Calculated properties

RPBE gives TaAl3 [I4/mmm] (D022 structure, under a constant hydrostatic tension of 2 GPa, in tension along [100], other stresses relaxed, stress and strain counted from the hydrostatic state) (remark: past the first instability in r2SCAN) a true tensile stress σ at ε = 13.8% of 18.3 GPa, a true tensile stress σ at ε = 14.4% of 18.2 GPa and a true tensile stress σ at ε = 15% of 17.4 GPa.

r²SCAN gives substitutional silicon on an ruthenium site in a-Ru50Ti50 (mean of the per-site values) (remark: this method missed its lab check; a learned potential made the glass; sites were chosen for an easy hop of the host's atom) an activation energy of the vacancy hop relative to that of Ru itself (difference in barriers minus vacancy binding) of -0.03 eV.

ωB97X-D3(BJ) predicts that the gas-phase protolysis TiCl4 + CH3CH(CH3)OH → Ti(CH3CH(CH3)O)Cl3 + HCl has a molar reaction entropy ΔrS at T = 298 K and p = 1 bar of -7.7 J/(mol K).

r²SCAN+rVV10 predicts that the added Mo atom (originally bonded to 4 Mo) carrying 3 acac on Mo(110) with an adatom (cell area 1.75 nm²) (remark: a state may be metastable) has a number of bonds still linking the Mo atom to the surface of 4.

r²SCAN+rVV10 gives SiH3(NMe2) adsorbed on bare tetragonal SrTiO3(001), TiO2-ended (molecular adsorption, coverage 0.83 nm⁻²) (remark: the real surface's reconstruction is left out) an energy cost of deforming the surface to its adsorbed geometry of 1.06 eV, a deformation energy of the adsorbate of 3.06 eV, an interaction term of the adsorption energy, with adsorbate and surface in their deformed geometries of -6.41 eV and a nonlocal dispersion component of E_ads of -0.43 eV.

HISS gives the oxygen-vacancy–hydrogen complex near the interface of a-Al2O3-capped β-Ga2O3(-201) (in the amorphous Al2O3, 0.7 Å away from interface 2) (remark: one site in one model; a lower structure may be missing; the passivant doesn't stay bonded at the defect; its depth differs with its charge; not checked against measurements) a binding energy (positive if bound) relative to a free H atom (Fermi level at the VBM of β-Ga2O3) of 7.15 eV and a binding energy (positive if bound) relative to a free H atom (Fermi level at mid-gap of β-Ga2O3) of 4.48 eV.

r²SCAN on HSE06 geometries gives the Ag-vacancy pair (AgZn–VZn) in ZnO (charge -2, spin 1/2, about Cs symmetry, nucleus: O with 3 Zn at 1.92 to 1.97 Å and 1 Ag at 2.07 Å, 2.07 Å from the atom with the most spin) an e²qQ/h for ¹⁷O of -0.93 MHz and a Voronoi spin population of the atom of 0.083 electrons.

r²SCAN predicts that interstitial H near the interface of ZrO2/SiO2 on Si(001) (1.0 Å into the amorphous ZrO2 from interface 3, the second interface of SiO2 with ZrO2, bonded to 1 O at charge +1, bonded to 2 Zr at charge -1, Fermi level at the VBM of Si, against H2 molecules) (remark: one site in one model; the H stays a proton, with its electrons on the stack's own atoms; not checked against measurements) has a formation energy, charge state 0 of 1.77 eV.

RPBE//rev-vdW-DF2 predicts that Al(N(CH3)2)3 adsorbed on Al/Sc-terminated Al3Sc(111) precovered with 10.3 Sc per nm² (A = 2.03 nm²) (remark: the same calculation in rev-vdW-DF2 missed its lab check on clean surfaces; the surface itself rearranges) has an adsorption energy E_ads (negative = bound) of -2.46 eV and a change in adsorbate binding energy from the clean surface (positive = weakened, negative = strengthened) of -2.14 eV.

r²SCAN ΔSCF on r²SCAN+rVV10 geometries gives a surface Cl atom (bonded to C of the adsorbate; 2.0 Å above the adsorbate-free surface's top heavy atom) beside reacted C2H2 (turned into C2H2Cl (with Cl from the slab, on Si)) on Cl–Si(100)(2×1) with one Si–Cl bond per dimer atom (coverage = 0.85/nm2) (remark: other products may be lower) an EB(Cl 2p3/2) (adsorbate-free surface E_vac = 0, calibrated to one experimental line) of 205.18 eV.

r²SCAN on r²SCAN+rVV10 geometries gives F_N at the 180° domain wall parallel to (21-30) in hexagonal wurtzite GaN (IDB* wall with one kink per 2.5 unit cells, moving by kink propagation, q = +2, wall area per defect 87 Å²) (remark: not checked against measurements) a ΔE‡ for motion of the undefected domain wall, same area of wall of 1.135 eV.

r²SCAN gives a Zn atom (neighbours O at 1.98, 1.98 and 2.05 Å; H at 1.74 Å; nearest metal Zn at 2.89 Å; 1.74 Å from the defect) at an O vacancy holding one H (charge -1; as H on metal; the missing O was bonded to 1 In and 3 Zn; nearest metals Zn at 1.9 Å, Zn at 2.0 Å, Zn at 2.1 Å, In at 2.6 Å and Zn at 3.1 Å) in amorphous In-Zn-O with In:Zn = 1:5 (remark: not checked against measurements; a learned potential made the glass; metals trap two of the electrons, and in HSE06 such forms are almost never as stable as charge +1; without the cell's charged background, about 0.2 eV higher per unit of positive charge; with the core hole its sign may differ) an initial-state Zn 1s core-level binding energy shift relative to the Zn average in the defect-free film of 0.70 eV and a change in the atom's initial-state Zn 1s binding energy on introducing the defect of 0.56 eV.

r²SCAN on r²SCAN+rVV10 geometries gives a surface Co atom (bonded to 9 Co, and to O of the adsorbate; 0.1 Å above the adsorbate-free surface's top heavy atom; one of 2 alike) beside the adsorbed product of the step H2O → OH* + H* (H2O dissociates at a bond to H) on bare Co(0001) (coverage 1.19 per nm²) (remark: the product may have lower forms) a ground-state QTAIM charge of Co of 0.20 e, a Q_Bader of Co (final state, incl. core-hole charge) of 0.06 e, a Co atomic spin moment (ground state) of 1.92 Bohr magnetons and a local spin moment of Co in the presence of the core hole of 0.60 Bohr magnetons.

r²SCAN ΔSCF gives As on Ge's site next to In on Ge's site in diamond-cubic Ge [Fd-3m] (at the measured lattice, charge 0, atom: In with 3 Ge at 2.55 to 2.56 Å and 1 As at 2.62 Å, part of the defect) (remark: such values missed their lab check, which had only other elements; one k-point can split like atoms by about 0.3 eV) an In 3d BE shift referenced to the indium-on-germanium defect with charge -1 of 0.50 eV, an In 3d BE shift due to initial-state effects, relative to the In-on-Ge defect at q = -1 of 0.45 eV and a final-state contribution to the In 3d core-level shift relative to In on the Ge site in charge state -1 of 0.05 eV.

PBE0-D3(BJ)//ωB97X-D3(BJ) predicts that the gas-phase dissociative ionization e⁻ + LaCl2(NEt2) → LaCl(NEt2)⁺ (rearranged) + Cl + 2 e⁻ (remark: not checked against measurements) has a thermochemical threshold at 0 K of 10.29 eV.

r²SCAN+rVV10 predicts that XeF2 precursor or reactant on an unpassivated monoclinic HfO2(001) surface (molecular adsorption, coverage 0.95 nm⁻²) (remark: the surface is metastable, as it has a lower form; at best metastable, as a reacted form is lower in r2SCAN+rVV10) has an energy cost of deforming the surface to its adsorbed geometry of 0.22 eV, a deformation energy of the adsorbate of 0.12 eV, an interaction term of the adsorption energy, with adsorbate and surface in their deformed geometries of -1.28 eV, a nonlocal dispersion component of E_ads of -0.23 eV, a change in zero-point energy upon adsorption of 0.02 eV and a highest harmonic wavenumber of the adsorbate of 544 1/cm.

RPBE gives a single iron adatom at an A-type step, with its square microfacet, on Rh(111) (remark: the same calculation in r2SCAN+rVV10 missed its lab check on barriers) a migration barrier on the upper terrace, by hopping of 0.184 eV, an activation energy for adatom hopping along the foot of the step of 0.545 eV, a step-edge crossing barrier for a downward hop, referenced to the adatom at the upper edge of 0.495 eV, an ES barrier for descent by hopping, E_saddle(step) − E_saddle(terrace) of 0.465 eV, a descent saddle-point energy for the exchange mechanism, relative to the upper-edge adsorption site of 0.413 eV and an ES barrier for descent by exchange, E_saddle(step) − E_saddle(terrace) of 0.383 eV.

r²SCAN+rVV10 on rescaled rev-vdW-DF2 geometries gives subsurface interstitial F under the Si/Ti-terminated C54-TiSi2(131) surface (axes a < b < c, 1.4 F atoms/nm², most stable site 2.15 to 4.3 Å deep) (remark: the same calculation in rev-vdW-DF2 missed its lab check on pure metals; metastable, as a structure with a displaced host atom lies lower) a fluorine incorporation energy for μ_F = E(HF) − ½ E(H2) (gas-phase references, negative if exothermic) of 1.89 eV and an energy relative to adsorbed F of 4.03 eV.

r²SCAN ΔSCF on HSE06 geometries gives a Ge atom (bonded to 3 Ge at 2.47 to 2.49 Å; 0.0 Å from the defect's centre; 1.3 Å into the Ge from the interface) at a Ge dangling bond (backed by three Ge) (charge -1; 1.3 Å into the Ge from the interface) in a stack of GeO2/Ge(001) (remark: atoms' shifts narrowly missed their lab check; one small model of the interface) a XPS binding-energy shift of Ge 2p from the same atom's defect-free value of -1.12 eV.

ωB97M-V/SMD//B3LYP-D4 gives the first transition state in the aqueous oxidation of the Si-Si bond of Si(OH)3-Si(GeH3)3 (a cluster model of SiGe) by HO2⁻ (3 further explicit waters, etchant at 1 mol/L, multistep oxidation; at this point: Si-O forms) a Wiberg bond index of the Si–Si bond to the leaving group of 0.86, an IAO atomic charge at the Si centre of 1.55 e, an IAO charge q(Si) of the leaving atom of -0.10 e and a Wiberg index for the partially formed Si-O bond of 0.21.

binary-encounter-Bethe (BEB) theory on G0W0 levels//ωB97X-D3(BJ) predicts that gaseous ZrCl2 (name: zirconium dichloride) (remark: not checked against measurements) has a total cross section for ionization by electron impact at 50 eV of 12.2 Å², a total cross section for ionization by electron impact at 70 eV of 12.4 Å², a total cross section for ionization by electron impact at 100 eV of 11.7 Å², a total cross section for ionization by electron impact at 200 eV of 8.94 Å², a total cross section for ionization by electron impact at 500 eV of 5.08 Å² and a total cross section for ionization by electron impact at 1000 eV of 3.04 Å².

LDA predicts that Y- and P-codoped o-HfO2 (Pca2₁), Y at 3.12% and P at 3.12% of the cation sublattice (cell relaxed to zero stress, single Hf30YPO64 SQS, all units switched together through Pbcm, oxygen penetrating the cation planes) (remark: not checked against measurements) has a switching barrier Eb of 168.1 meV per formula unit, an energy of the switched state relative to the initial state, with the dopant sites unchanged of 2.9 meV per formula unit and a spontaneous polarization Ps (half the switched charge along c) of 73.7 μC cm⁻².

HISS predicts that H-decorated O vacancy near the interface of amorphous SiO2 on amorphous InGaZnO4 (in the amorphous InGaZnO4, 3.1 Å away from interface 2) (remark: one site in one model; a lower structure may be missing; the passivant doesn't stay bonded at the defect; an unsure charge correction; its depth differs with its charge; not checked against measurements) has a passivation reaction energy referenced to H2 molecules, with the Fermi level at mid-gap of amorphous InGaZnO4 (negative = exothermic) of -1.58 eV.

B3LYP-D4/C-PCM gives the breaking of the silicon–germanium bond of SiH(GeH3)(OH)-GeH3, a cluster mimicking SiGe, by the F⁻ anion with the NH4⁺ cation in water (associative reaction path, 1 M etchant as a preformed complex, 3 added explicit waters) (remark: this method missed its lab check; ωB97M-V's barriers for Ge and SiGe are far above those from measured etch rates) a ΔG(lower → upper point) at T = 25 °C using the barrier-determining pair from ωB97M-V of 66.9 kJ mol⁻¹.